First-principles data

interstitial H near the Si0.75Ge0.25/Si(001) interface, with the Si0.75Ge0.25 pseudomorphic, d = 8.3 Å from interface 1 into Si0.75Ge0.25, q = +1: 2 Si neighbours, q = -1: 1 Si neighbours by TASK (remark: one site in one model; a metastable level in HSE06; the same calculation in HSE06 missed its lab check) -> transition level above valence band of Si0.75Ge0.25 (+1/0) 0.54 eV, transition level above valence band of Si0.75Ge0.25 (0/-1) 0.14 eV
O vacancy near the interface of SiO2 on Si0.75Ge0.25(001) strained to Si, within a-SiO2, 2.7 Å beyond interface 1, first shell of 2 Si by DFT (r2SCAN) (remark: one site in one model; one charge is only metastable; the same calculation in HSE06 missed its lab check) -> transition level above valence band of Si0.75Ge0.25 (+1/0) -3.00 eV
O vacancy near the HfO2/SiO2/Si0.75Ge0.25(001) interface (Si0.75Ge0.25 strained to Si), 2.2 Å into the amorphous SiO2 from interface 1, the upper (001) face of Si0.75Ge0.25 against SiO2, at a site bonded to 2 Si by hybrid DFT (HSE06) (remark: one site in one model; one charge is only metastable; not converged with the cell's size; this method missed its lab check) -> transition level above valence band of Si0.75Ge0.25 (+2/+1) -1.20 eV, transition level below conduction band of Si0.75Ge0.25 (+2/+1) 2.11 eV, transition level above valence band of amorphous SiO2 (+2/+1) 2.86 eV, transition level below conduction band of amorphous SiO2 (+2/+1) 4.61 eV, transition level above valence band of amorphous HfO2 (+2/+1) 2.26 eV, transition level below conduction band of amorphous HfO2 (+2/+1) 3.30 eV